Simulation summary

* zinc-blende AlAs (F-43m), at 300 K: r2SCAN meta-GGA median free path (heat carriers) 410 nm, median speed (heat carriers) 3.2 km/s, median lifetime (heat carriers) 100 ps
* CrSnRuO6 (P42nm), at 600 K: r²SCAN+U lattice thermal conductivity (a) 9.3 W/(m K), lattice thermal conductivity (b) 9.3 W/(m K), lattice thermal conductivity (c) 12 W/(m K)